Simulation summary

calcium zincate (CaZn₂(OH)₆·2H₂O); DFT-r2SCAN; occupation n_3d per Zn atom 9.9; occupied Zn 3d band centre relative to the VBM -3.59 eV; occupation n_2p per O atom 5.2; occupied O 2p band centre relative to the VBM -2.69 eV; occupation n_1s per H atom 0.3; occupied H 1s band centre relative to the VBM -5.84 eV
WFe22B6 (F-43m); DFT-r2SCAN; avg. Bader charge (W) 0.49 e; avg. Bader charge (Fe) 0.22 e; avg. Bader charge (B) -0.89 e
Sn₂SbSe (P4mm, #99); r2SCAN+rVV10; occupation n_5s per Sn atom 1.7; band center ε_5s − EF of occupied Sn states -6.65 eV; occupation n_5p per Sn atom 2.1; occupation n_5s per Sb atom 1.6; band center ε_5s − EF of occupied Sb states -9.37 eV; occupation n_5p per Sb atom 3.4
A15 Cr₃Ge; DFT-r2SCAN; electric field gradient (EFG) Vzz at chromium nuclei -1.35 ×10²¹ V/m²; ηQ(Cr) 0.92; Cr quadrupolar coupling magnitude 4.88 MHz; highest Cr NQR frequency 2.76 MHz; electric field gradient (EFG) Vzz at germanium nuclei 1.06 ×10²¹ V/m²; ηQ(Ge) 0.00